First-principles data

When Fe2RhI8 (Cm) is calculated with r2SCAN+U+rVV10, the dNN(Fe–I) is 2.51 angstrom and the dNN(Rh–I) is 2.68 angstrom.

When Ti6Sn2Sb (P-62m) is calculated with r2SCAN, the dNN(Ti–Sb) is 2.66 angstrom and the dNN(Ti–Sn) is 2.73 angstrom.

We ran r2SCAN+rVV10 on K2Cd3Br8 (C2/m) and found that its dNN(Cd–Br) is 2.73 angstrom and its dNN(K–Br) is 3.20 angstrom.

We ran r2SCAN on YRhPt2Ge2 (P-3m1) and found that its dNN(Pt–Ge) is 2.46 angstrom, its dNN(Rh–Ge) is 2.76 angstrom and its dNN(Y–Pt) is 3.10 angstrom.